First-principles data

At the DFT-HSE06 level, a neutral Ge vacancy defect (site 2 of 9) in SnGe₉Si₆ (R3m, No. 160) (48-atom supercell, referenced to the pure elements) (remark: doubtful: it includes the strain energy of another functional's geometry) shows a formation energy of 3.46 eV.
At the r²SCAN+SOC level, a neutral Ca vacancy defect in Ca₂ZrPd₉ (P4/mmm, No. 123) (24-atom supercell, referenced to the pure elements) (remark: doubtful: it includes the strain energy of another functional's geometry) shows a formation energy of 3.87 eV.
According to SevenNet-l3i5 (machine-learned potential), a neutral La vacancy defect in La₂Pd₄NiSb₃ (P4̄m2, No. 115) (30-atom supercell, referenced to the pure elements) has a formation energy of 3.65 eV.
At the r²SCAN+SOC level, a neutral Cd-on-Zn antisite defect in Mg₂CdZnTe₄ (Amm2, No. 38) (48-atom supercell, referenced to the pure elements) (remark: doubtful: it includes the strain energy of another functional's geometry) shows a formation energy of -0.16 eV.
At the MACE-MPA-0 (machine-learned potential) level, neutral N at an interstitial site in Ba₂S (P4/nmm, No. 129) (Ba-rich environment, 24 atoms per supercell) shows a formation energy of -1.38 eV.
At the DFT-PBEsol level, a neutral In-on-Pd antisite defect (site 4 of 5) in MgPd₁₄In (P4/mmm, No. 123) (32-atom supercell, referenced to the pure elements) shows a formation energy of -0.68 eV.
According to DFT-HSE06, a neutral Al vacancy defect (next to 6 Al, 2 Ru and 4 W) in W₂RuCuAl₄ (Pmm2, No. 25) (32-atom supercell, referenced to the pure elements) (remark: doubtful: it includes the strain energy of another functional's geometry) has a formation energy of 2.78 eV.
At the PET-OMAD-S (machine-learned potential) level, a neutral Nb vacancy in NbPd9Al2 (P4/mmm) (48-atom cell, from the pure elements) (remark: doubtful: the cells may differ in a second way, such as a distortion that only some of them made, so their differences needn't come from the stated change) shows a formation energy of 2.95 eV.
According to r²SCAN+rVV10, neutral Cu at an interstitial site in InGaAl₃As₅ (Cm, No. 8) (30-atom supercell, referenced to the pure elements) (remark: doubtful: it includes the strain energy of another functional's geometry) has a formation energy of 2.22 eV.
According to DFT-PBEsol, a neutral Co-on-Pt antisite defect in Fe₂CoPtB₂ (Fmm2, No. 42) (36-atom supercell, referenced to the pure elements) has a formation energy of -0.71 eV.
According to PET-OMat-S (machine-learned potential), a neutral Mg vacancy defect in Sr₂MgS₃ (P3̄m1, No. 164) (24-atom supercell, referenced to the pure elements) has a formation energy of 5.36 eV.
According to PET-OMAD-S (machine-learned potential), a neutral Sc vacancy defect in Sc₂CoNiGa₁₀ (P4/mmm, No. 123) (28-atom supercell, referenced to the pure elements) has a formation energy of 2.41 eV.
At the SevenNet-0 (machine-learned potential) level, a neutral O vacancy in Hf6O (R-3) (28-atom cell, O-rich) shows a formation energy of 5.68 eV.
According to DFT-PBEsol, a neutral Se-on-Te antisite in Cu3NbSe3Te (R3m) (32-atom cell, from the pure elements) has a formation energy of -0.44 eV.
At the DFT-r2SCAN level, a neutral In-on-Au antisite in Sr2IrAuIn4 (Amm2) (32-atom cell, from the pure elements) shows a formation energy of 0.90 eV.
At the DFT-r2SCAN level, a neutral S interstitial in Cd7HgS7Se (R3m) (48-atom cell, from the pure elements) shows a formation energy of 1.33 eV.
At the SevenNet-0 (machine-learned potential) level, a neutral As-on-Ga antisite defect (site 4 of 4) in InGa₄NAs₄ (Cm, No. 8) (30-atom supercell, referenced to the pure elements) shows a formation energy of 1.04 eV.
According to DFT-r2SCAN, a neutral Al interstitial in InGa5AlSb7 (Cm) (28-atom cell, from the pure elements) (remark: doubtful) has a formation energy of 2.42 eV.
According to PET-OMAD-S (machine-learned potential), a neutral Nb vacancy (site 4 of 6) in TaNb6C3N4 (Cm) (42-atom cell, from the pure elements) has a formation energy of 5.10 eV.
According to DFT-PBEsol, a neutral Zn-on-Rh antisite defect in TaRhZn₂ (P4mm, No. 99) (32-atom supercell, referenced to the pure elements) has a formation energy of 1.36 eV.
At the r²SCAN+D3(BJ)-ATM level, a neutral Si vacancy in Sr2Mg2SiGe (P4mm) (24-atom cell, from the pure elements) shows a formation energy of 2.73 eV.
At the HSE06+D3(BJ) level, a neutral Sn-on-Ti antisite defect in HfTiSnS₆ (P3m1, No. 156) (36-atom supercell, referenced to the pure elements) (remark: doubtful: it includes the strain energy of another functional's geometry) shows a formation energy of 2.99 eV.
According to PET-MAD-S 1.6 (machine-learned potential), a neutral Sn vacancy defect (site 2 of 3) in ScRu₃Sn₂ (P3̄m1, No. 164) (36-atom supercell, referenced to the pure elements) has a formation energy of 3.38 eV.
According to PET-OMat-S (machine-learned potential), a neutral P-on-Al antisite defect (site 1 of 4) in In₂Al₄PSb₅ (P1, No. 1) (24-atom supercell, referenced to the pure elements) has a formation energy of 1.52 eV.